DFT results

SevenNet-0 (machine-learned potential) gives trigonal HfTa2C3 [P-3m1, No. 164] (under uniaxial strain of -0.5% in the [1-100] direction) an energy relative to the unstrained cell of 0.267 meV/atom and a uniaxial stress, positive in tension of -1.456 GPa.

GW (G0W0 from PBE) predicts that orthorhombic HfSiO4 [Cmmm, No. 65] has a calculated smallest direct gap of 3.850 eV.